Calculations on a substitutional Cl impurity at the P site in zinc-blende indium phosphide (neutral, off-site Cl, vacancy–interstitial-like, defect concentration 1×10²⁰ cm⁻³) with PBEsol (partly with r²SCAN force constants) + T-matrix and Boltzmann transport (remark: the same calculation in r2SCAN missed its lab check; rough, as an atom is too loosely held to be harmonic) yield a phonon thermal conductivity at room temperature with the defect's mass mismatch but unchanged force constants of 50.9 W/m-K and a κL (300 K, defect IFC perturbation only) of 11.7 W/m-K. With r²SCAN + T-matrix and Boltzmann transport, we obtain for an interstitial N atom in B4 zinc oxide (defect conc. 1E20/cm3, q = +1, 2 unpaired e⁻, directional avg., excl. free-carrier scattering) (remark: this method missed its lab check on dopants that give free carriers; the defect's scattering is probably a little low; leaves out scattering by the defect's spin or reorientation; rough, as an atom is too loosely held to be harmonic) a κL (300 K, boundary MFP 20 nm) of 9.23 W/m-K, a κL (300 K, boundary MFP 100 nm) of 16.7 W/m-K and a κL (300 K, boundary MFP 1000 nm) of 26.2 W/m-K. Calculations on a substitutional Pb impurity at the Ga site in indium gallium zinc oxide (ZnInGaO₄) (space group R3m) (ordered approximant, 1e20 defects/cc, each with charge +1, excl. free-carrier scattering, directional avg.) with HSE06 (partly with r²SCAN force constants) + T-matrix and Boltzmann transport (remark: the same calculation in r2SCAN missed its lab check on dopants that give free carriers; the real, disordered material conducts heat much less well) yield a phonon thermal conductivity at room temperature with the defect's mass mismatch but unchanged force constants of 20.2 W/m-K. Calculations on a substitutional Se impurity at the O site in rutile tin dioxide (charge state 0, optimized geometry with off-center Se, 1E20 defects/cc, directional average) with r²SCAN + T-matrix and Boltzmann transport (remark: this method missed its lab check) yield a phonon thermal conductivity at room temperature with the defect's mass mismatch but unchanged force constants of 42.1 W/m-K and a κL (300 K, defect IFC perturbation only) of 33.5 W/m-K. With r²SCAN + T-matrix and Boltzmann transport, we obtain for an interstitial Na atom in wurtzite gallium nitride (space group P6₃mc) (direction-averaged, q = +1, n_def = 1e20 cm⁻³, carrier-phonon scattering not included) (remark: this method missed its lab check on dopants that give free carriers; the defect's scattering is probably a little low) a κ_lat at room temperature with defect-induced IFC changes alone (defect mass set to zero) of 146 W/m-K. Calculations on interstitial N in wurtzite BeO (space group P63mc) (charge -1, no free-carrier scattering, 1e20 defects/cm³) with HSE06 (partly with r²SCAN force constants) + T-matrix and Boltzmann transport (remark: the same calculation in r2SCAN missed its lab check on dopants that give free carriers; the defect's scattering is probably a little low) yield a phonon thermal conductivity normal to the c-axis at room temperature of 166 W/m-K and a lattice thermal conductivity along the c axis at room temperature of 160 W/m-K. Calculations on an interstitial Na atom in cubic diamond (carbon) (-1 charge state, 1 × 10²⁰ defects per cm³, excluding phonon scattering by free carriers) with HSE06 (partly with r²SCAN force constants) + T-matrix and Boltzmann transport (remark: the same calculation in r2SCAN missed its lab check on dopants that give free carriers; from a small supercell, whose images affect the defect strongly) yield a κL (300 K, boundary MFP 20 nm) of 56.7 W/m-K, a κL (300 K, boundary MFP 100 nm) of 130 W/m-K and a κL (300 K, boundary MFP 1000 nm) of 232 W/m-K. Calculations on a substitutional Be impurity at the Ga site in beta-gallium oxide (space group C2/m) (Ga lattice site with tetrahedral coordination, defect charge +1, mean over crystal directions, ignoring scattering by mobile carriers) with r²SCAN + T-matrix and Boltzmann transport (remark: this method missed its lab check on dopants that give free carriers; the defect's scattering is probably a little low) yield a κph (T = 300 K, n_def = 1 × 10¹⁷ cm⁻³) of 18.7 W/m-K, a lattice component of the thermal conductivity at room temperature with 1 × 10¹⁸ defects per cm³ of 18.6 W/m-K, a κ_lat(300 K) at a defect concentration of 1×10¹⁹ cm⁻³ of 18.0 W/m-K, a lattice thermal conductivity at room temperature for a defect concentration of 1 × 10²⁰ cm⁻³ of 14.0 W/m-K and a lattice thermal conductivity (LTC) with 1 × 10^21 defects/cm^3 at room temperature of 7.04 W/m-K. With PBEsol (partly with r²SCAN force constants) + T-matrix and Boltzmann transport, we obtain for a substitutional Mn impurity at the In site in bixbyite indium oxide (space group Ia-3) (indium site with C2 site symmetry, charge +1, 3 unpaired electrons, no scattering by free carriers, 1e20 defects per cm³) (remark: the same calculation in r2SCAN missed its lab check on dopants that give free carriers; the defect's scattering is probably a little low; leaves out scattering by the defect's spin or reorientation) a κL (300 K, boundary MFP 20 nm) of 3.36 W/m-K, a κL (300 K, boundary MFP 100 nm) of 5.58 W/m-K and a κL (300 K, boundary MFP 1000 nm) of 9.40 W/m-K. With r²SCAN + T-matrix and Boltzmann transport, we obtain for an interstitial Pt atom in wurtzite aluminum nitride (space group P6₃mc) (with 1 × 10²⁰ cm⁻³ of charge-neutral defects) (remark: this method missed its lab check) a phonon thermal conductivity normal to the c-axis at room temperature of 72.0 W/m-K and a lattice thermal conductivity along the c axis at room temperature of 82.5 W/m-K. Calculations on an interstitial P atom in monoclinic hafnium oxide (space group P2₁/c) (direction-averaged, q = +3, n_def = 1e20 cm⁻³, carrier-phonon scattering not included) with r²SCAN + T-matrix and Boltzmann transport (remark: this method missed its lab check on dopants that give free carriers; the defect's scattering is probably a little low; the host's anharmonic force constants fit less well than usual) yield a κL (300 K, boundary MFP 20 nm) of 4.24 W/m-K, a κL (300 K, boundary MFP 100 nm) of 6.20 W/m-K and a κL (300 K, boundary MFP 1000 nm) of 8.58 W/m-K. With HSE06 (partly with r²SCAN force constants) + T-matrix and Boltzmann transport, we obtain for an interstitial Si atom in c-boron nitride (defects of charge +2, ignoring scattering from mobile carriers) (remark: the same calculation in r2SCAN missed its lab check on dopants that give free carriers; the defect's scattering is probably a little low; from a small supercell, whose images affect the defect strongly) a κph (T = 300 K, n_def = 1 × 10¹⁷ cm⁻³) of 898 W/m-K, a lattice component of the thermal conductivity at room temperature with 1 × 10¹⁸ defects per cm³ of 842 W/m-K, a κ_lat(300 K) at a defect concentration of 1×10¹⁹ cm⁻³ of 592 W/m-K and a lattice thermal conductivity at room temperature for a defect concentration of 1 × 10²⁰ cm⁻³ of 231 W/m-K. Calculations on interstitial N in zinc-blende BP (space group F-43m) (charge -1, no free-carrier scattering) with HSE06 (partly with r²SCAN force constants) + T-matrix and Boltzmann transport (remark: the same calculation in r2SCAN missed its lab check on dopants that give free carriers; may not be converged in the phonon mesh; from a small supercell, whose images affect the defect strongly; rough, as an atom is too loosely held to be harmonic) yield a κph (T = 300 K, n_def = 1 × 10¹⁷ cm⁻³) of 535 W/m-K, a lattice component of the thermal conductivity at room temperature with 1 × 10¹⁸ defects per cm³ of 526 W/m-K, a κ_lat(300 K) at a defect concentration of 1×10¹⁹ cm⁻³ of 465 W/m-K, a lattice thermal conductivity at room temperature for a defect concentration of 1 × 10²⁰ cm⁻³ of 279 W/m-K and a lattice thermal conductivity (LTC) with 1 × 10^21 defects/cm^3 at room temperature of 101 W/m-K. With r²SCAN + T-matrix and Boltzmann transport, we obtain for a substitutional Ta impurity at the Al site in zinc-blende aluminum arsenide (defects of charge +2, ignoring scattering from mobile carriers) (remark: this method missed its lab check on dopants that give free carriers; the defect's scattering is probably a little low) a κph (T = 300 K, n_def = 1 × 10¹⁷ cm⁻³) of 99.7 W/m-K, a lattice component of the thermal conductivity at room temperature with 1 × 10¹⁸ defects per cm³ of 93.1 W/m-K, a κ_lat(300 K) at a defect concentration of 1×10¹⁹ cm⁻³ of 64.5 W/m-K, a lattice thermal conductivity at room temperature for a defect concentration of 1 × 10²⁰ cm⁻³ of 25.8 W/m-K and a lattice thermal conductivity (LTC) with 1 × 10^21 defects/cm^3 at room temperature of 8.31 W/m-K.